{"compound": "orthorhombic Al4TaNb3O16", "space_group": "#71", "system": "neutral Al monovacancy (site 1 of 2), 24 atoms per supercell, pure elements as reference", "method": "DFT (LDA)", "remark": "doubtful: it includes the strain energy of another functional's geometry", "ΔEf [eV]": 12.6}
{"compound": "tetragonal NbP", "space_group": "#109", "system": "neutral Nb monovacancy, 36-atom simulation cell, P-rich chemical potentials", "method": "DFT-PBEsol", "remark": "doubtful: it includes the strain energy of another functional's geometry", "ΔEf [eV]": 2.7}